Relaxed structures from a DFT study of chd adsorbed on Rh(111) precovered with 11.9 H per nm²

They can include metastable forms and reference structures, such as a clean host or a free molecule. Learned potentials proposed many of the starting structures, and made any amorphous part.

A slab (C6H20Rh64), relaxed in rev-vdW-DF2 with the first 32 atoms held:
90
Lattice="10.7803 0 0 -5.3901 9.336 0 0 0 25" pbc="T T F"
Rh 0 1.556 6
Rh 2.695 1.556 6
Rh 5.39 1.556 6
Rh 8.085 1.556 6
Rh -1.347 3.89 6
Rh 1.347 3.89 6
Rh 4.043 3.89 6
Rh 6.738 3.89 6
Rh -2.695 6.224 6
Rh 0 6.224 6
Rh 2.695 6.224 6
Rh 5.39 6.224 6
Rh -4.043 8.558 6
Rh -1.348 8.558 6
Rh 1.348 8.558 6
Rh 4.043 8.558 6
Rh 1.347 0.778 8.2
Rh 4.043 0.778 8.2
Rh 6.738 0.778 8.2
Rh 9.433 0.778 8.2
Rh 0 3.112 8.2
Rh 2.695 3.112 8.2
Rh 5.39 3.112 8.2
Rh 8.085 3.112 8.2
Rh -1.347 5.446 8.2
Rh 1.347 5.446 8.2
Rh 4.043 5.446 8.2
Rh 6.738 5.446 8.2
Rh -2.695 7.78 8.2
Rh 0 7.78 8.2
Rh 2.695 7.78 8.2
Rh 5.39 7.78 8.2
Rh -0.001 0.009 10.371
Rh 2.695 -0.001 10.367
Rh -1.346 2.341 10.369
Rh 1.343 2.345 10.376
Rh 4.038 2.336 10.369
Rh 6.734 2.333 10.353
Rh -2.671 4.662 10.391
Rh -0.004 4.671 10.397
Rh 2.679 4.665 10.378
Rh 5.391 4.671 10.368
Rh -4.033 6.998 10.372
Rh -1.336 6.993 10.383
Rh 1.341 6.997 10.373
Rh 4.037 7.002 10.36
Rh -0.002 9.333 10.367
Rh 2.694 9.335 10.363
Rh 2.682 6.23 12.546
Rh -0.024 1.574 12.553
Rh 2.679 1.564 12.583
Rh 5.392 1.568 12.595
Rh 8.073 1.587 12.55
Rh 4.025 3.902 12.59
Rh 6.749 3.879 12.551
Rh -2.687 6.212 12.562
Rh 5.377 6.233 12.597
Rh -4.055 8.566 12.599
Rh -1.357 8.556 12.586
Rh 1.341 8.562 12.588
Rh 4.032 8.563 12.607
Rh -1.38 3.89 12.735
Rh 1.3 3.933 12.653
Rh 0.017 6.202 12.708
H 9.383 0.778 13.542
H 2.725 3.088 13.53
H 6.685 5.414 13.515
H 1.352 0.789 13.557
H 4.042 0.788 13.555
H 6.733 0.802 13.56
H 5.394 3.111 13.556
H 4.027 5.44 13.566
H -2.689 7.812 13.55
H -0.027 7.819 13.555
H 2.686 7.801 13.562
H 5.393 7.781 13.586
C -0.414 3.444 14.741
C 0.76 4.302 14.696
C 0.481 5.752 14.755
H -0.255 2.372 14.911
C -1.725 3.978 14.891
H -2.632 5.943 14.891
H 1.392 6.33 14.968
H 8.258 3.255 15.092
H 1.654 3.934 15.218
C -1.93 5.344 15.506
C -0.635 6.128 15.721
H -0.829 7.211 15.693
H -2.456 5.205 16.469
H -0.246 5.906 16.736

A slab (C6H20Rh64), relaxed in rev-vdW-DF2 with the first 32 atoms held:
90
Lattice="10.7803 0 0 -5.3901 9.336 0 0 0 25" pbc="T T F"
Rh 0 1.556 6
Rh 2.695 1.556 6
Rh 5.39 1.556 6
Rh 8.085 1.556 6
Rh -1.347 3.89 6
Rh 1.347 3.89 6
Rh 4.043 3.89 6
Rh 6.738 3.89 6
Rh -2.695 6.224 6
Rh 0 6.224 6
Rh 2.695 6.224 6
Rh 5.39 6.224 6
Rh -4.043 8.558 6
Rh -1.348 8.558 6
Rh 1.348 8.558 6
Rh 4.043 8.558 6
Rh 1.347 0.778 8.2
Rh 4.043 0.778 8.2
Rh 6.738 0.778 8.2
Rh 9.433 0.778 8.2
Rh 0 3.112 8.2
Rh 2.695 3.112 8.2
Rh 5.39 3.112 8.2
Rh 8.085 3.112 8.2
Rh -1.347 5.446 8.2
Rh 1.347 5.446 8.2
Rh 4.043 5.446 8.2
Rh 6.738 5.446 8.2
Rh -2.695 7.78 8.2
Rh 0 7.78 8.2
Rh 2.695 7.78 8.2
Rh 5.39 7.78 8.2
Rh 0 0.003 10.354
Rh 5.388 0.005 10.361
Rh 8.081 0 10.366
Rh 1.35 2.338 10.37
Rh 4.045 2.346 10.376
Rh 6.734 2.344 10.375
Rh 9.43 2.337 10.368
Rh -0.005 4.668 10.367
Rh 2.704 4.667 10.377
Rh 5.391 4.672 10.398
Rh 8.069 4.662 10.382
Rh -1.355 6.998 10.37
Rh 1.355 6.996 10.372
Rh 4.046 6.997 10.374
Rh 6.721 6.987 10.387
Rh -2.696 9.335 10.364
Rh 5.379 1.567 12.547
Rh 4.055 8.554 12.548
Rh -0.008 1.548 12.594
Rh 2.694 1.566 12.593
Rh 8.072 1.559 12.585
Rh -1.37 3.901 12.585
Rh 1.336 3.9 12.584
Rh 4.083 3.905 12.646
Rh -2.733 6.226 12.553
Rh -0.01 6.231 12.598
Rh 2.698 6.234 12.557
Rh -4.075 8.553 12.551
Rh -1.356 8.568 12.605
Rh 1.333 8.564 12.601
Rh 6.691 3.891 12.72
Rh 5.383 6.252 12.736
H 2.638 3.103 13.528
H -2.711 7.842 13.523
H 2.705 7.821 13.534
H 1.333 0.775 13.557
H 4.034 0.802 13.572
H 6.746 0.771 13.557
H 9.443 0.767 13.557
H -0.004 3.108 13.555
H 8.113 3.107 13.559
H -1.335 5.429 13.552
H 1.345 5.435 13.558
H -0.009 7.777 13.587
C 4.662 4.201 14.693
C 4.508 5.648 14.737
C 6.056 3.715 14.759
H 3.499 6.046 14.901
H -3 6.31 14.89
C 5.625 6.515 14.894
H 6.099 2.638 14.974
H 5.399 7.568 15.093
H 3.893 3.614 15.213
C 6.91 6.008 15.508
H 7.971 4.119 15.704
C 6.936 4.495 15.727
H -3.723 6.536 16.469
H 6.545 4.274 16.741

A slab (C6H20Rh64), relaxed in rev-vdW-DF2 with the first 32 atoms held:
90
Lattice="10.7803 0 0 -5.3901 9.336 0 0 0 25" pbc="T T F"
Rh 0 1.556 6
Rh 2.695 1.556 6
Rh 5.39 1.556 6
Rh 8.085 1.556 6
Rh -1.347 3.89 6
Rh 1.347 3.89 6
Rh 4.043 3.89 6
Rh 6.738 3.89 6
Rh -2.695 6.224 6
Rh 0 6.224 6
Rh 2.695 6.224 6
Rh 5.39 6.224 6
Rh -4.043 8.558 6
Rh -1.348 8.558 6
Rh 1.348 8.558 6
Rh 4.043 8.558 6
Rh 1.347 0.778 8.2
Rh 4.043 0.778 8.2
Rh 6.738 0.778 8.2
Rh 9.433 0.778 8.2
Rh 0 3.112 8.2
Rh 2.695 3.112 8.2
Rh 5.39 3.112 8.2
Rh 8.085 3.112 8.2
Rh -1.347 5.446 8.2
Rh 1.347 5.446 8.2
Rh 4.043 5.446 8.2
Rh 6.738 5.446 8.2
Rh -2.695 7.78 8.2
Rh 0 7.78 8.2
Rh 2.695 7.78 8.2
Rh 5.39 7.78 8.2
Rh 2.691 0.005 10.355
Rh 5.395 0.002 10.366
Rh 10.77 0.007 10.411
Rh -1.341 2.327 10.382
Rh 1.328 2.324 10.401
Rh 4.035 2.336 10.363
Rh 6.748 2.327 10.37
Rh 0 4.66 10.368
Rh 2.696 4.666 10.363
Rh 5.384 4.668 10.364
Rh 8.086 4.663 10.361
Rh -1.345 6.999 10.369
Rh 1.349 7 10.358
Rh 4.041 7.019 10.388
Rh 6.733 7.003 10.354
Rh 2.705 9.334 10.375
Rh 8.084 1.545 12.536
Rh -4.053 8.563 12.514
Rh 2.674 1.544 12.566
Rh 5.375 1.559 12.594
Rh -1.355 3.894 12.576
Rh 1.344 3.885 12.584
Rh 4.028 3.89 12.601
Rh 6.725 3.894 12.591
Rh -2.715 6.23 12.585
Rh 0.009 6.231 12.595
Rh 5.377 6.242 12.553
Rh 2.69 6.255 12.557
Rh 1.37 8.54 12.554
Rh -1.359 8.566 12.592
Rh 4.065 8.535 12.8
Rh 0.012 1.479 12.889
H 6.692 0.769 13.509
H 8.071 3.139 13.53
H 0.004 3.226 13.549
H 4.028 5.448 13.536
H -2.642 7.738 13.54
H 4.043 0.768 13.571
H 2.675 3.1 13.567
H 5.39 3.11 13.578
H 6.743 5.441 13.556
H -1.353 5.454 13.554
H 1.353 5.464 13.559
H 0.013 7.779 13.556
C 3.711 9.3 14.824
C 9.863 1.207 14.881
C 4.377 8.053 14.928
H 8.026 0.02 15.004
C 0.494 1.175 15.026
H -3.243 9.123 15.034
H 9.314 2.124 15.104
H 3.744 7.184 15.13
H 6.321 7.133 15.164
H 0.981 2.11 15.314
C 5.742 7.976 15.572
C -4.202 9.276 15.553
H 1.477 0.188 16.592
H 5.537 7.702 16.625
